- CoPtSi$_2$ (010) surface [Pmc2$_1$], 11.8 Å film: r2SCAN meta-GGA surface energy 2.2 J/m2
- B2 TiRu (110) surface, 4.4 Å film: GGA-PBE surface energy 2.3 J/m2
- Ag2In3 [P-3m1], (10-10) surface, 12.4 Å film: PET-OMat-S (machine-learned potential) surface energy 0.5 J/m2
- Li$_2$Sr$_2$CTe (100) surface [Pmn2$_1$], 4.1 Å film: DFT-LDA (remark: doubtful: it includes the strain energy of another functional's geometry) surface energy 0.5 J/m2